Computed values

* rhombohedral GeSc2Te (space group R-3m, no. 166): SCAN E_f -1.14 eV atom⁻¹
* rhombohedral Al2AsGa3P4 (space group R3m, no. 160): PET-MAD-S 1.6 (machine-learned potential) lowest q = 0 optical phonon frequency ν_opt (minus sign if imaginary) 55.64 1/cm, mean κ_lat (T = 300 K) 45.46 W/(m·K), lattice thermal conductivity perpendicular to the c axis at 300 K 53.41 W/(m·K), κ_L along the c axis at 300 K 29.57 W/(m·K), directionally averaged lattice thermal conductivity at 300 K without isotope scattering 46.71 W/(m·K)
* rhombohedral SeTe2 (space group R3m, no. 160), biaxially strained by -3% in the (0001) plane, cell otherwise fixed: r2SCAN+D3(BJ) mean nearest-neighbour distance 2.870 Å, smallest first-neighbour distance of tellurium 2.817 Å, longest Te–X distance (X = first-shell neighbor) 2.976 Å
* triclinic CdMgSSe (space group P1, no. 1): PET-MAD-S 1.6 (machine-learned potential) atomic volume 25.0 Å3/atom
* tetragonal Au2HgS4Si (space group I-42m, no. 121): PET-OMat-S (machine-learned potential) lowest q = 0 optical phonon frequency ν_opt (minus sign if imaginary) -28.19 1/cm
* beta-cobalt(II) pyroarsenate, under 10 GPa: PBEsol+DMFT largest long-lived d-shell local moment in the paramagnetic state 2.878 Bohr magnetons, largest instantaneous d-shell moment m_inst 2.901 Bohr magnetons
* tetragonal Ga2PSb (space group I-42d, no. 122): SCAN+rVV10 E_f -0.26 eV atom⁻¹
* tetragonal Ga2LiNaTe4 (space group I-4, no. 82): M06-HF calculated energy band gap 7.03 eV
* InScCu2O2Te2 (space group P4mm), at 10 GPa: LDA calculated energy band gap 0.00 eV
* In3Ga2P5 (space group R3m): PBEsol average electron effective mass 0.07 m₀
* BeHg3S4 (space group I-42m): PBEsol second-order elastic constant C13 58.87 GPa, second-order elastic constant C33 85.63 GPa, second-order elastic constant C44 31.01 GPa, polycrystalline Poisson's ratio ν (Hill average) 0.348, longitudinal wave speed c_L in a polycrystal 3.757 km s⁻¹, polycrystalline shear wave velocity 1.812 km s⁻¹
* rhombohedral AlAsCdSe (space group R3m, no. 160): r2SCAN ε(0) 10.3
* tetragonal AgCScY2 (space group P4/mmm, no. 123), in the MgY2ScC lattice: HSE06 calculated energy band gap 0.00 eV
* rhombohedral F6InSb (space group R-3, no. 148): r2SCAN (remark: doubtful; without LO-TO splitting) highest-frequency Γ mode without LO–TO splitting 539 1/cm
* cubic Lu2PdPt (space group Fm-3m, no. 225): TPSS density of states N(E) averaged over approximately E_F ± 0.2 eV 0.515 states/eV per atom
* tetragonal B2BaC2 (space group I4/mcm, no. 140): mTASK hole effective mass m_h* harmonically averaged over directions 0.630 m₀